Computed values

MoPt2Ag in P4/mmm, neutral silver-on-molybdenum antisite defect, 32-site supercell by r²SCAN → density of states within about 0.4 eV of the Fermi level 0.613 states/eV per atom
Ca3PtZn3 in P-1, mercury-for-zinc substitution (9-fold site), substitution level 1/12 by r2SCAN+SOC → density of states within about 0.4 eV of the Fermi level 0.562 states/eV per atom
B11 TiAu by PBEsol → density of states within about 0.4 eV of the Fermi level 0.584 states/eV per atom
TiPtNiZn in I-4m2, neutral zinc vacancy, 32-site supercell by HSE06 (remark: doubtful: the average over energy may be far from the value at the Fermi level itself, and can even change the other way) → density of states within about 0.4 eV of the Fermi level 0.267 states/eV per atom
Mg14YMn in P-6m2, neutral Y-on-Mg antisite (next to 10 Mg, 1 Mn and 1 Y), 32-atom cell by AM05 → density of states within about 0.4 eV of the Fermi level 0.604 states/eV per atom, spin polarisation near the Fermi level -14.46 %, net spin moment of the cell 7.819 μB, largest spin moment on one atom 3.755 μB
L12 TaIr3, iron-for-iridium substitution, substitution level 1/24 by HSE06 → density of states within about 0.4 eV of the Fermi level 0.226 states/eV per atom
Ta5Ga2Si in Fmmm, neutral gallium-on-silicon antisite defect, 32-site supercell by PBEsol (remark: doubtful: it relaxed to a cell whose proportions differ from the given one's by over 8%) → density of states within about 0.4 eV of the Fermi level 0.449 states/eV per atom
Cr3GeC in Cmcm by HSE06 (remark: doubtful: the cell isn't fully relaxed) → density of states within about 0.4 eV of the Fermi level 0.284 states/eV per atom, spin polarisation near the Fermi level 1.74 %, largest spin moment on one atom 3.153 μB
Cu3Au-type Pt3In, titanium-for-indium substitution, substitution level 1/8 by PBEsol → density of states within about 0.4 eV of the Fermi level 0.635 states/eV per atom
Mg2Ag3In in Cmmm by PBEsol → density of states within about 0.4 eV of the Fermi level 0.248 states/eV per atom
CaLa2In9 in P4/mmm, neutral La vacancy, 24-atom cell by AM05 → density of states within about 0.4 eV of the Fermi level 0.560 states/eV per atom
Mg9Si5 in P63/m by PBEsol → density of states within about 0.4 eV of the Fermi level 0.130 states/eV per atom
Zr5Co2Ga in I4/mcm, Al substituting for Ga, 1 in 4 by MS-PBEl → density of states within about 0.4 eV of the Fermi level 1.128 states/eV per atom
Nb7S12 in C2/m by rev-vdW-DF2 → density of states within about 0.4 eV of the Fermi level 0.561 states/eV per atom
Sc3C2Sb in P63/mmc, niobium-for-scandium substitution (3-fold site), substitution level 1/18 by optB88-vdW (remark: doubtful: the cells may differ in a second way, such as a distortion that only some of them made, so their differences needn't come from the stated change) → density of states within about 0.4 eV of the Fermi level 0.364 states/eV per atom
tetrataenite (NiFe), tin-for-nickel substitution, doped with 12.5% tin by PBEsol → density of states within about 0.4 eV of the Fermi level 0.865 states/eV per atom, spin polarisation near the Fermi level -34.74 %, net spin moment of the cell 23.71 μB, largest spin moment on one atom 2.511 μB
HfTiInN in P-3m1, Fe substituting for Ti, 1 in 8 by HSE06 → density of states within about 0.4 eV of the Fermi level 0.285 states/eV per atom, spin polarisation near the Fermi level 2.00 %, net spin moment of the cell 3.069 μB, largest spin moment on one atom 3.122 μB
Nb6FeSn2 in P31m, arsenic-for-tin substitution, substitution level 1/6 by HSE06 → density of states within about 0.4 eV of the Fermi level 0.475 states/eV per atom
β-diniobium carbide in P-31m by vdW-DF3-opt2 → density of states within about 0.4 eV of the Fermi level 0.502 states/eV per atom
VPdAg in C2/c by PBEsol → density of states within about 0.4 eV of the Fermi level 0.850 states/eV per atom
Y2ScGaN in P4/mmm, neutral gallium-on-scandium antisite defect, 30-site supercell by r²SCAN → density of states within about 0.4 eV of the Fermi level 0.429 states/eV per atom
Mg2IrAl3 in R-3m, Mn substituting for Ir, 1 in 8 by MS-B86bl → density of states within about 0.4 eV of the Fermi level 0.367 states/eV per atom, spin polarisation near the Fermi level -1.72 %, net spin moment of the cell 2.79 μB, largest spin moment on one atom 2.993 μB
RhPtGe in F-43m by r2SCAN+rVV10+SOC → density of states within about 0.4 eV of the Fermi level 0.341 states/eV per atom
ScHfZr6 in P-6m2 by HSE12 → density of states within about 0.4 eV of the Fermi level 0.495 states/eV per atom